Simulation summary

Q: What does HSE06-D3(BJ)//r2SCAN+rVV10 give for the reaction O-GaMe2* + AcOH → O-GaMe(OAc)* + CH4 (co-reactant's ligand exchange; following O-H* + GaMe3 → O-GaMe2* + CH4; the grafted Ga is bonded to one O and one OH of the surface) on α-cristobalite SiO₂(101) surface with 4.9 single silanol groups/nm² (simulation cell of area 1.63 nm²) (remark: not checked against measurements; includes a rearrangement of the surface)?
A: The binding energy of the reactant to the surface (negative if bound) is -1.00 eV.

Q: What does rev-vdW-DF2//r2SCAN+rVV10 give for the reaction In(CH3)3(g) → In(CH3)2* + CH3* (dissociative adsorption; In(CH3)2 goes to the As atom and CH3 to the Ga atom) at two bonded surface atoms (bare Ga and bare As) on clean GaAs(110) (1.35 nm² cell) (remark: not checked against measurements)?
A: The E_ads of the unreacted molecule (negative = bound) is -0.87 eV and the reaction energy from separated reactants to product is -1.49 eV.

Task: estimate the rev-vdW-DF2//r2SCAN+rVV10 result for the reaction AsH2C(CH3)3(g) → AsHC(CH3)3* + H* (dissociative adsorption) at the two atoms of one dimer (bare As and bare As) on clean (001) surface of AlAs in the c(4×4)β structure (dimer located midway along its block, lateral cell area 1.28 nm²) (remark: not checked against measurements).
Answer: E_ads of the unreacted molecule (negative = bound) -0.46 eV and reaction energy at the most stable site found, from separated reactants to product -0.60 eV

Q: What does r2SCAN+rVV10 give for the reaction N2H4(g) → NH2* + NH2* (dissociative adsorption; NH2 goes to the N atom and NH2 to the In atom) at two top atoms that face each other across a trough (bare In and bare N) on clean InN(10-10) (1.61 nm² cell) (remark: not checked against measurements)?
A: The E_ads of the unreacted molecule (negative = bound) is -1.92 eV and the reaction energy from separated reactants to product is -2.00 eV.

Task: estimate the HSE06-D3(BJ)//r2SCAN+rVV10 result for the etch step (*Ge)SiBr3 + Br(g) → *Ge• + SiBr4(g) (Br• breaking the last Si-Ge back bond, from the Si side) on Ge(111), with one H on each top Ge atom (1.25 nm² cell) (remark: not checked against measurements; its electronic state is in doubt; the gas has taken charge in one state, which semilocal DFT tends to put too low; without the halogen atom's spin-orbit coupling).
Answer: adsorption energy E_ads prior to reaction, with negative values for exothermic adsorption -0.27 eV

Q: What does RPBE//r2SCAN+rVV10 give for the reaction OH* + tBuOH → OtBu* + H2O (surface group's replacement) on hydroxylated (001) surface of anatase TiO₂, bearing 4.7 terminal OH groups per square nanometre (surface supercell of 1.28 nm²) (remark: not checked against measurements)?
A: The E_ads of the unreacted molecule (negative = bound) is -0.28 eV, the E(separated products) − E(separated reactants) is 0.15 eV, the E_rxn with the gaseous product still adsorbed, relative to the separated reactants is 0.58 eV and the E_des of the gaseous product is -0.43 eV.

Q: What does RPBE//r2SCAN+rVV10 give for the reaction SiH2(g) + CH3* → CH2(SiH3)* (insertion in a surface bond) at a surface Si atom on 3C-SiC(001)-2x1, H-covered except at the site (neighbouring Si atom carrying H, lateral cell area 1.52 nm²) (remark: not checked against measurements; a structure isn't fully relaxed)?
A: The E_ads of the unreacted molecule (negative = bound) is 0.00 eV and the reaction energy from separated reactants to product is -2.09 eV.

Task: estimate the RPBE//r2SCAN+rVV10 result for the ligand transfer Cl* + HBr → Br* + HCl, which hands Br to a top Ni atom (originally bonded to 5 Cl) on (101̄4) facet of NiCl₂ (cell area 1.44 nm²) (remark: not checked against measurements).
Answer: adsorption energy E_ads prior to reaction, with negative values for exothermic adsorption 0.05 eV, energy of reaction between the separated reactants and the separated products -0.09 eV and energy change from the separated reactants to the products as adsorbed, desorption not included 1.10 eV

Q: What does ωB97M-V//r2SCAN+rVV10 give for the reaction O-SiCl3* + H2O → O-SiCl2(OH)* + HCl (co-reactant's ligand exchange; following O-H* + SiCl4 → O-SiCl3* + HCl; the grafted Si is bonded to one O of the surface) on OH-terminated amorphous InGaZnO₄ (6.9 OH/nm²) (surface supercell of 1.16 nm²) (remark: not checked against measurements; one patch of a glass that a learned potential made)?
A: The E_ads of the unreacted molecule (negative = bound) is -0.73 eV, the E(separated products) − E(separated reactants) is -0.17 eV, the ΔE_rxn from the separated reactants to the separated products, at the most favourable site found is -0.49 eV, the E_rxn with the gaseous product still adsorbed, relative to the separated reactants is -0.50 eV and the E_des of the gaseous product is 0.32 eV.

Task: estimate the r2SCAN+rVV10 result for the etch step (*N)2(*NH)Si(CF3) + HF(g) → (*N)2(*NH)SiF + CHF3(g) (HF replacing CF3) on NH₂/NH-terminated β-Si₃N₄(0001) (6.0 NH₂/nm², 6.0 NH/nm²) (in-plane cell area of 1.50 nm²) (remark: not checked against measurements).
Answer: adsorption energy ΔE_ads of the unreacted species (more negative = more strongly bound) -0.77 eV, net energy change from isolated reactants to isolated products -1.75 eV, energy of reaction from infinitely separated reactants to surface-bound products prior to desorption -2.07 eV and desorption energy of the gas-phase product 0.33 eV

Q: What does RPBE//r2SCAN+rVV10 give for the reaction O-GaEt2* + N2O → O-GaEt(OEt)* + N2 (oxidant's insertion; following O-H* + GaEt3 → O-GaEt2* + C2H6; the grafted Ga is bonded to one O and one OH of the surface) on hydroxyl-covered β-Ga₂O₃(010) surface bearing 5.8 terminal and 5.8 bridging OH groups nm⁻² (surface supercell of 1.37 nm²) (remark: not checked against measurements)?
A: The E_ads of the unreacted molecule (negative = bound) is 0.30 eV, the E(separated products) − E(separated reactants) is -2.85 eV, the ΔE_rxn from the separated reactants to the separated products, at the most favourable site found is -3.01 eV, the E_rxn with the gaseous product still adsorbed, relative to the separated reactants is -2.68 eV and the E_des of the gaseous product is -0.16 eV.

Task: estimate the RPBE//r2SCAN+rVV10 result for the etch step (*Si)2(*SiI)SiI + HCl(g) → (*Si)2SiICl + *SiHI (HCl breaking the Si-Si dimer bond) on Si(100)-(2×1), with one I on each dimer atom (1.18 nm² cell) (remark: not checked against measurements; includes the strain of a crowded layer).
Answer: adsorption energy ΔE_ads of the unreacted species (more negative = more strongly bound) 0.00 eV and product energy relative to the separated reactants 2.01 eV

Task: estimate the ωB97M-V//r2SCAN+rVV10 result for the reaction AsH2C(CH3)3(g) → AsHC(CH3)3* + H* (dissociative adsorption; AsHC(CH3)3 goes to the Ga atom and H to the Sb atom) at two bonded surface atoms (bare Ga and bare Sb) on clean GaSb (110) (surface supercell of 1.58 nm²) (remark: not checked against measurements).
Answer: E_ads of the unreacted molecule (negative = bound) -1.04 eV and reaction energy from separated reactants to product -0.73 eV

Q: What does HSE06-D3(BJ)//r2SCAN+rVV10 give for the reaction O-H* + SiH3Cl → O-SiH3* + HCl (first ligand exchange) on monoclinic HfO₂(1̄11) hydroxylated to 2.3 terminal OH/nm² and 2.3 bridging OH/nm² (simulation cell of area 1.31 nm²) (remark: not checked against measurements)?
A: The binding energy of the reactant to the surface (negative if bound) is -1.63 eV and the energy of the separated products relative to the separated reactants for the best site identified is -0.60 eV.

Q: What does HSE06-D3(BJ)//r2SCAN+rVV10 give for the reaction O-SiH3* + H2O → O-SiH2(OH)* + H2 (co-reactant's ligand exchange; following O-H* + SiH3(NiPr2) → O-SiH3* + HNiPr2; the grafted Si is bonded to one O of the surface) on hydroxylated α-Al₂O₃(0001) surface bearing 15.3 bridging OH per nm² (simulation cell of area 1.37 nm²) (remark: not checked against measurements)?
A: The binding energy of the reactant to the surface (negative if bound) is -0.63 eV, the net energy change from isolated reactants to isolated products is -1.08 eV, the net energy change for adsorption plus surface reaction, starting from separated reactants and excluding product desorption is -1.17 eV and the desorption energy E_des of the gaseous product is 0.10 eV.

Q: What does r2SCAN+rVV10 give for the ligand transfer F* + B(CH3)3 → CH3* + BF(CH3)2, which hands CH3 to a top Zr atom (originally bonded to 5 F and 3 O) on F-covered monoclinic ZrO₂(1̄11), 18.0 F atoms/nm² (cell area 1.33 nm²) (remark: not checked against measurements; the starting site has a lower form; the surface is metastable, as it has a lower form)?
A: The adsorption energy E_ads prior to reaction, with negative values for exothermic adsorption is -0.40 eV, the energy of reaction between the separated reactants and the separated products is 0.72 eV, the energy change from the separated reactants to the products as adsorbed, desorption not included is 0.52 eV and the desorption energy (E_des) of the gas-phase product is 0.20 eV.

Task: estimate the rev-vdW-DF2//r2SCAN+rVV10 result for the reaction TiCl4 → TiCl3* + Cl* (dissociative adsorption) on bare InAs(110) surface (surface supercell of 1.57 nm²) (remark: not checked against measurements).
Answer: E_ads of the unreacted molecule (negative = bound) -0.80 eV and reaction energy from separated reactants to product -0.84 eV

Q: What does rev-vdW-DF2//r2SCAN+rVV10 give for the reaction GeH4(g) + Cl* → GeH3* + HCl(g) (exchange with a surface group; the two bonds swap partners) at a surface Sn atom next to Ge on (2×1) phase of Cl-covered Ge(001) (surface supercell of 2.56 nm²) (remark: not checked against measurements)?
A: The E_ads of the unreacted molecule (negative = bound) is -0.13 eV, the E(separated products) − E(separated reactants) is -0.01 eV, the E_rxn with the gaseous product still adsorbed, relative to the separated reactants is -0.06 eV and the E_des of the gaseous product is 0.05 eV.

Task: estimate the r2SCAN+rVV10 result for the reaction WCl5 → WCl4* + Cl* (dissociative adsorption) on clean (110) surface of Nb (surface supercell of 1.23 nm²) (remark: not checked against measurements).
Answer: E_ads of the unreacted molecule (negative = bound) -7.97 eV

Task: estimate the HSE06-D3(BJ)//r2SCAN+rVV10 result for the etch step CHF3(g) → CHF2 (on 1 O) + F (on 1 Ge) (CHF3 breaking its C-F bond) on bare (110)-oriented rutile GeO₂ surface (in-plane cell area of 1.07 nm²) (remark: not checked against measurements; sensitive to the slab's thickness).
Answer: adsorption energy ΔE_ads of the unreacted species (more negative = more strongly bound) -0.49 eV and product energy relative to the separated reactants -1.52 eV

Q: What does rev-vdW-DF2//r2SCAN+rVV10 give for the ligand transfer F* + BCl3 → Cl* + BFCl2, which hands Cl to a top Cd atom (originally bonded to 7 F) on (111) facet of CdF₂ (cell area 1.50 nm²) (remark: not checked against measurements)?
A: The adsorption energy E_ads prior to reaction, with negative values for exothermic adsorption is -1.23 eV, the energy of reaction between the separated reactants and the separated products is -1.29 eV, the energy change from the separated reactants to the products as adsorbed, desorption not included is -1.49 eV and the desorption energy (E_des) of the gas-phase product is 0.20 eV.

Task: estimate the RPBE//r2SCAN+rVV10 result for the reaction O-H* + GaCl3 → O-GaCl2* + HCl (first ligand exchange) on hydroxylated rutile SnO₂ (110) surface with terminal and bridging OH densities of 4.7 and 4.7 nm⁻² respectively (surface supercell of 1.29 nm²) (remark: not checked against measurements; other bonds change too; sensitive to the slab's thickness).
Answer: E_ads of the unreacted molecule (negative = bound) -0.45 eV